Crystal & Symmetry & Case & Functional & Remark & ΔE$_{sub}$ [eV] \\
\hline
γ-Nb$_{4}$N$_{3}$ & I4/mmm, #139 & Ir incorporated on the Nb sublattice (IrNb) (5-fold site), substituted fraction x = 1/20 & PET-OMAD-S (machine-learned potential) & - & 3.61 \\
CN & Pnnm, #58 & Be incorporated on the N sublattice (BeN), substituted fraction x = 1/16 & GGA-PBEsol & - & 2.68 \\
Pb$_{2}$CdS$_{3}$ & Imm2, #44 & Se incorporated on the S sublattice (SeS) (4-fold site), substituted fraction x = 1/15 & HSE & doubtful: it includes the strain energy of another functional's geometry & 0.03 \\
Ba2YbNbO6 & Fm-3m & N substituting for O, 1 in 18 & HSE & doubtful: it includes the strain energy of another functional's geometry & 5.85 \\
Y$_{6}$Ge$_{2}$SbSe$_{3}$ & P-1, #2 & I incorporated on the Se sublattice (ISe) (site 2 of 2), substituted fraction x = 1/12 & GGA-PBEsol & - & 1.49 \\
Pb2SnS2Se & P1 & P substituting for Se (next to 3 Pb and 3 Sn), 1 in 6 & r2SCAN+rVV10+SOC & doubtful: it includes the strain energy of another functional's geometry & 1.27 \\
Ga$_{7}$P$_{6}$As & Cm, #8 & Sb incorporated on the P sublattice (SbP) (site 1 of 6), substituted fraction x = 1/12 & r2SCAN+D4 & doubtful: it includes the strain energy of another functional's geometry & 1.04 \\
Ba2TaRuO6 & Cmmm & Cl substituting for O (next to 2 Ru), 1 in 18 & HSE & - & 1.57 \\
Hg$_{2}$Zn$_{3}$Se$_{5}$ & Cm, #8 & Fe incorporated on the Zn sublattice (FeZn) (site 1 of 3), substituted fraction x = 1/9 & HSE & doubtful: it includes the strain energy of another functional's geometry & 0.38 \\
CaRuZn & C2/m & Zr substituting for Ca, 1 in 12 & MACE-MPA-0 (machine-learned potential) & - & -0.41 \\
Rb$_{2}$Po$_{3}$ & Cc, #9 & Ba incorporated on the Rb sublattice (BaRb) (site 2 of 2), substituted fraction x = 1/12 & r2SCAN+D3(BJ)-ATM+SOC & doubtful: it includes the strain energy of another functional's geometry & -1.65 \\
MgCd$_{2}$Zn$_{2}$O$_{5}$ & Cm, #8 & Hg incorporated on the Zn sublattice (HgZn) (site 2 of 2), substituted fraction x = 1/6 & HSE & - & 2.86 \\
Mg$_{2}$ZrTiN$_{4}$ & P2/m, #10 & Si incorporated on the N sublattice (SiN) (next to 3 Mg, 1 Ti and 2 Zr), substituted fraction x = 1/16 & AM05 & doubtful: it includes the strain energy of another functional's geometry & 7.09 \\
Pb$_{3}$CdTe$_{4}$ & Cmmm, #65 & Ag incorporated on the Pb sublattice (AgPb) (site 2 of 2), substituted fraction x = 1/12 & optB88-vdW & doubtful: it includes the strain energy of another functional's geometry & 1.46 \\
Ti$_{2}$TaNbC$_{4}$ & I4/mmm, #139 & P incorporated on the C sublattice (PC) (next to 2 Nb, 2 Ta and 2 Ti), substituted fraction x = 1/16 & r2SCAN+rVV10+SOC & - & 1.93 \\
Ba$_{2}$ZnO$_{3}$ & C2/c, #15 & Pd incorporated on the Zn sublattice (PdZn), substituted fraction x = 1/4 & r²SCAN & - & 3.18 \\
Ca$_{3}$Ta$_{3}$WN$_{8}$ & R-3m, #166 & O incorporated on the N sublattice (ON) (6-fold site), substituted fraction x = 1/16 & BEEF-vdW & doubtful: it includes the strain energy of another functional's geometry & -1.98 \\
HfS$_{3}$ (hafnium trisulfide) & P2$_{1}$/m, #11 & Zr incorporated on the Hf sublattice (ZrHf), substituted fraction x = 1/12 & rev-vdW-DF2 & - & -0.13 \\
PbZrO$_{3}$ (PZO) & Imma, #74 & Y incorporated on the Zr sublattice (YZr), substituted fraction x = 1/6 & GGA-PBEsol & - & 2.20 \\
In$_{2}$Ga$_{2}$S$_{3}$Te$_{3}$ & - & Se incorporated on the S sublattice (SeS) (site 1 of 3) in a sheet, substituted fraction x = 1/6 & HSE & doubtful: it includes the strain energy of another functional's geometry & 0.04 \\
chalcopyrite cadmium tin arsenide & - & Mo incorporated on the Cd sublattice (MoCd), substituted fraction x = 1/8 & GAM & doubtful: it includes the strain energy of another functional's geometry & 2.46 \\
Pt$_{2}$Al$_{3}$ & P-3m1, #164 & Zr incorporated on the Al sublattice (ZrAl) (6-fold site), substituted fraction x = 1/18 & r²SCAN & - & 1.17 \\
CdGePAs & Cc, #9 & S incorporated on the P sublattice (SP), substituted fraction x = 1/8 & MACE-MPA-0+D3(BJ) (machine-learned potential) & - & -0.52 \\
Ca$_{2}$PdZn$_{4}$Si$_{3}$ & P-4m2, #115 & Sr incorporated on the Ca sublattice (SrCa), substituted fraction x = 1/8 & GGA-PBEsol & - & 0.10 \\
CMoN2Nb2 & P3m1 & Pb_Nb (next to 3 C and 3 N), 1 in 8 & r2SCAN-L & doubtful: it includes the strain energy of another functional's geometry & 6.45 \\
CaNi$_{2}$Cu$_{4}$ & I4/mmm, #139 & Au incorporated on the Ni sublattice (AuNi), substituted fraction x = 1/8 & r2SCAN-L & doubtful: it includes the strain energy of another functional's geometry & -0.38 \\
Cd$_{3}$HgS$_{3}$Se & Cm, #8 & Au incorporated on the Hg sublattice (AuHg), substituted fraction x = 1/4 & HSE & doubtful: it includes the strain energy of another functional's geometry & 1.72 \\
In$_{2}$AlAs$_{3}$ & Pm, #6 & Sn incorporated on the Al sublattice (SnAl) (site 1 of 2), substituted fraction x = 1/4 & LDA & doubtful: it includes the strain energy of another functional's geometry & 1.29 \\
Y$_{3}$TaO$_{7}$ & Cmcm, #63 & La incorporated on the Y sublattice (LaY) (8-fold site), substituted fraction x = 1/12 & GGA-PBEsol & - & -0.13 \\
Ti2WAl & Fm-3m & Nb substituting for Ti, 1 in 16 & TM & doubtful: it includes the strain energy of another functional's geometry & 0.18 \\
RbAlPH & P6$_{3}$mc, #186 & Sn incorporated on the P sublattice (SnP), substituted fraction x = 1/18 & MACE-MPA-0 (machine-learned potential) & - & 2.01 \\
RaS$_{2}$ & C2/c, #15 & Se incorporated on the S sublattice (SeS), substituted fraction x = 1/16 & GGA-PBEsol & - & 0.20 \\